Computed values

crystal; case; functional; remark; result
HF_ads → F_ads + H_ads on the (211) surface of rhodium; -; r2SCAN+rVV10//rev-vdW-DF2; "the same calculation in rev-vdW-DF2 missed its lab check; the slab's lower magnetic state isn't used"; "intrinsic activation energy of the surface step, from the adsorbed reactant 0.34 eV; transition-state energy referenced to the vapour-phase reactant -0.11 eV"
dissociation of adsorbed SiHCl3 into adsorbed SiHCl2 and Cl on Mo(321); -; r2SCAN+rVV10//rev-vdW-DF2; "the same calculation in rev-vdW-DF2 missed its lab check; it probably has a faster way to split; the saddle is mainly another motion than the bond's breaking; further bonds break past the saddle"; "intrinsic activation energy of the surface step, from the adsorbed reactant 0.22 eV; transition-state energy referenced to the vapour-phase reactant -0.77 eV"
the reaction SiH2N(CH3)2* → SiHN(CH3)2* + H* on Ru/Si-terminated CsCl-type RuSi(110); -; r2SCAN+rVV10//rev-vdW-DF2; the same calculation in rev-vdW-DF2 missed its lab check; intrinsic activation energy of the surface step, from the adsorbed reactant 0.59 eV
the reaction N2H4* → NH2NH* + H* on Ru(0001) precovered with 0.6 cymene per nm²; 1.59 nm² cell, cymene: p-cymene; optB88-vdW//rev-vdW-DF2; the same calculation in rev-vdW-DF2 missed its lab check on clean surfaces' barriers; "intrinsic activation energy of the surface step, from the adsorbed reactant 0.86 eV; reverse activation energy relative to the separately adsorbed products 1.59 eV"
reaction Al(CH3CH(CH2)CH3)(iPr-amd)* → Al(CH3CH(CH2)CH3)* + iPr-amd* on Al/Ni-terminated NiAl(110); iPr-amd: N,N'-diisopropylacetamidinate; rev-vdW-DF2; "this method missed its lab check; the saddle has no imaginary mode on a rigid slab; DFT didn't follow the whole path"; intrinsic activation energy of the surface step, from the adsorbed reactant 0.88 eV
the reaction Sc(CH3CH(CH2)CH3)Cl2* → ScCl2* + CH3CH(CH2)CH3* on Al/Sc-terminated Al3Sc(111); -; r2SCAN+rVV10//rev-vdW-DF2; "the same calculation in rev-vdW-DF2 missed its lab check; an earlier saddle may be higher"; intrinsic activation energy of the surface step, from the adsorbed reactant 0.17 eV
reaction SiH2SiH2* → 2 SiH2* on Ni-terminated δ-Ni2Si(100) (axes b < a < c); -; optB88-vdW//rev-vdW-DF2; the same calculation in rev-vdW-DF2 missed its lab check; intrinsic activation energy of the surface step, from the adsorbed reactant 0.58 eV
the reaction Ru(cyclo[CCHCHCHCH])(Cp)* → Ru(Cp)* + cyclo[CCHCHCHCH]* on Al-terminated RuAl(100); -; RPBE//rev-vdW-DF2; -; intrinsic activation energy of the surface step, from the adsorbed reactant 0.59 eV
IrCl(CO)2* decomposition to IrCl(CO)* + CO* on an Si-terminated IrSi(011) slab with axes labelled so that b < a < c; -; r2SCAN+rVV10//rev-vdW-DF2; the same calculation in rev-vdW-DF2 missed its lab check; intrinsic activation energy of the surface step, from the adsorbed reactant 0.71 eV
the reaction CH3CH2CH2* → CH3CHCH2* + H* on Mo/N-terminated β-Mo2N(001); -; optB88-vdW//rev-vdW-DF2; the same calculation in rev-vdW-DF2 missed its lab check; intrinsic activation energy of the surface step, from the adsorbed reactant 0.42 eV
reaction Ti(N(CH3)2)2* → Ti(N(CH3)2)* + N(CH3)2* on Si/Ti-terminated C54-TiSi2(131) (axes a < b < c); -; RPBE//rev-vdW-DF2; -; intrinsic activation energy of the surface step, from the adsorbed reactant 1.66 eV
the reaction Al(N(CH3)2)I2* → AlI2* + N(CH3)2* on Al-terminated θ-CuAl2(001); -; RPBE//rev-vdW-DF2; -; "intrinsic activation energy of the surface step, from the adsorbed reactant 0.78 eV; transition-state energy referenced to the vapour-phase reactant -0.37 eV"